First-principles data

GaAs, Li at an interstitial site paired with Mg incorporated on the Ga sublattice, charge 0, atom: Li with 4 As at 2.48 to 2.51 Å, 1 Mg at 2.89 Å and 5 Ga at 2.89 to 2.92 Å, part of the defect
functional: r²SCAN
ground-state q_Bader(Li): 0.84 e

NbSi₂ [P6₂22, hexagonal], vanadium incorporated on the Si sublattice
functional: optB86b-vdW on r2SCAN geometries
remark: not checked against measurements
heat of solution of vanadium (references: bulk V and bulk Si): 1.53 eV

the aqueous oxidation of the Ge-Si bond of GeH2(SiH3)-SiH3 (a cluster model of SiGe) by H2O2 with HCl, 3 further explicit waters, etchant at 1 mol/L, its parts already together, one-step oxidation
functional: ωB97M-V/SMD//B3LYP-D4
remark: this method missed its lab check; the change with temperature is unreliable; ωB97M-V's barriers for Ge and SiGe are far above those from measured etch rates
log10 of the Eyring rate constant per bond (s⁻¹) at 80 °C and 1 M preassociated etchant: -8.1

bare alpha-Al₂O₃ (0001), surface Al atom (bonded to 3 O, and to Cl of the adsorbate; 0.7 Å above the adsorbate-free surface's top heavy atom) beside intact adsorbed WOCl4, adsorption density 0.73 nm⁻²
functional: HSE06 ΔSCF on r2SCAN+rVV10 geometries
remark: its lab check passed, but had no case like this; partly dissociated, with a bond stretched by over 18%; its calibration, in a metal, may not carry over; at best metastable, as a reacted form is lower; a bond of the surface opens
Al 2p3/2 core ionization energy (relative to the vacuum level of the surface with no adsorbate, calibrated using one experimental peak): 79.30 eV

gaseous Nb(NH2)4, name: tetraamidoniobium
functional: binary-encounter-Bethe (BEB) theory on G0W0 levels//ωB97X-D3(BJ)
remark: not checked against measurements
electron collisional ionisation rate coefficient in a Maxwellian plasma with kT_e = 2 eV: 1.3e-15 m³/s
electron collisional ionisation rate coefficient in a Maxwellian plasma with kT_e = 3 eV: 7e-15 m³/s
electron collisional ionisation rate coefficient in a Maxwellian plasma with kT_e = 5 eV: 3.4e-14 m³/s
electron collisional ionisation rate coefficient in a Maxwellian plasma with kT_e = 10 eV: 1.5e-13 m³/s

an extra Ru atom in amorphous Y2Si2O7, charge +4, Fermi level at mid-gap, mean over cells' lowest sites
functional: r2SCAN+rVV10 on r2SCAN geometries
remark: not checked against measurements; a learned potential made the glass
E_sol vs. isolated Ru atom: -1.45 eV

clean (111) surface of iridium, band of the symmetric N-C stretch of CH3 bonded to N (one mode per cell) at the reacting site before the step NMe2* + H* → HNMe2 (earlier: HNMe2 dissociates at a bond to H), cell area 1.0 nm²
functional: r2SCAN+rVV10
remark: not checked against measurements
IR intensity per cell with the field normal to the surface: 5.7 km/mol

In dangling bond (backed by two As and two O) near the Al₂O₃/In-terminated InAs(001) interface, 1.0 Å into the InAs from interface 1, the upper cation-terminated (001) face of InAs against Al2O3, total charge 0, reaction: In-H → bare In + H in a nearby bond
functional: HISS
remark: one path at one site in one model; the atom ends bonded to another, not bare; the bonds that change differ from those named; an end point may not be fully relaxed; more than one step, with one saddle converged; HSE06 and r2SCAN have different tops; not checked against measurements
reverse activation energy: 1.14 eV

reaction Ru(acac)2(CO)2* → Ru(acac)2(CO)* + CO* on Ru(10-15) precovered with 5.9 NH per nm², 1.69 nm² cell, acac: acetylacetonate
functional: harmonic transition-state theory on RPBE//rev-vdW-DF2
remark: the layer rearranges into a higher form than its reference, and a lower one may exist; the search may have missed a lower arrangement of the layer; the barrier may be far too high, as the top wasn't joined to the reactant; no saddle, as the path falls straight to the products; may be too fast, as any rise to the separated fragments isn't counted; the reactant is unbound in this method, so this means little
log10 kf(200 °C) in s⁻¹: 2.1
log10 kf(300 °C) in s⁻¹: 3.7
log10 kf(400 °C) in s⁻¹: 4.8

adsorbed cyclo[C(CH₃)(O)CHCHCHCH] → adsorbed methylcyclopentadienyl + adsorbed oxygen on Rh(100)
functional: RPBE//rev-vdW-DF2
remark: not checked against measurements
surface reaction energy ΔE, each adsorbate in its own cell: -0.59 eV

In-Ga-Zn oxide (amorphous, 1:3:6 metal atomic ratio), Zn atom (neighbours O at 1.90, 1.91, 1.98 and 2.06 Å; nearest metal Ga at 2.87 Å; 2.47 Å from the defect) at an O vacancy (charge +2; the missing O was bonded to 1 In and 3 Zn; nearest metals Zn at 2.0 Å, Zn at 2.0 Å, In at 2.4 Å, Zn at 2.5 Å and Zn at 2.9 Å)
functional: r²SCAN
remark: not checked against measurements; a learned potential made the glass; without the cell's charged background, about 0.2 eV higher per unit of positive charge; with the core hole its sign may differ
ΔEB(Zn 1s, initial state) with respect to the pristine-film Zn average: 0.32 eV
defect-induced initial-state shift in the Zn 1s binding energy of the same atom: 0.60 eV

IrSi [Pnma], He migration by the interstitial mechanism, on the way He takes a site of Si and pushes that atom out
functional: RPBE on rescaled r2SCAN geometries
remark: not checked against measurements; the barrier within one plane is at rougher settings; one hop wasn't confirmed by a DFT saddle, so a barrier may be higher
classical (001) in-plane migration barrier (no ZPE): 1.28 eV
activation energy for migration in the (001) plane including r2SCAN zero-point energy: 1.24 eV

bare m-ZrO₂(1̄11) surface, intact adsorbed BCl3, adsorption density 0.75 nm⁻²
functional: r2SCAN on r2SCAN+rVV10 geometries
adsorbate-induced vacuum level shift relative to the adsorbate-free surface: 0.71 eV

bare NiSi(010), in the setting Pnma, whose b is the shortest axis, Cl atom (bonded to W, and to Si of the surface; one of 2 alike) of intact adsorbed WCl5, coverage 0.89 per nm²
functional: r2SCAN on r2SCAN+rVV10 geometries
remark: the thin slab distorts; the surface is metastable, as it has a lower form; at best metastable, as a reacted form is lower
ground-state partial charge on Cl from Bader analysis: -0.68 e
Bader charge on core-ionised Cl, counting the hole's positive charge: -0.09 e
increase in the adsorbate's Bader electron population with the core hole (an overestimate of the charge transfer): 0.55
range of initial-state Cl 2p3/2 core-level shifts among like atoms (max − min): 0.18 eV

gaseous Mo(vtms)(CO)4⁻, doublet, anion of: tetracarbonyl(vinyltrimethylsilane)molybdenum
functional: ωB97X-D3(BJ)
stockholder (Hirshfeld) charge on Mo: 0.23 e
Hirshfeld charge on the vinyltrimethylsilane ligand: -0.38 e
minimum Hirshfeld charge on a single CO ligand: -0.25 e
Hirshfeld charge of the most positive CO ligand: -0.18 e
Hirshfeld atomic spin population of molybdenum: 0.28
Hirshfeld spin population on the vinyltrimethylsilane ligand: 0.30

(100) facet of LiF, reaction Li* + F* + CF3COOH(g) → Li(CF3COO)* + HF(g) at a top Li atom (originally bonded to 5 F), 1.18 nm² surface cell
functional: rev-vdW-DF2//r2SCAN+rVV10
remark: not checked against measurements
energy of reaction for ligand uptake: 0.34 eV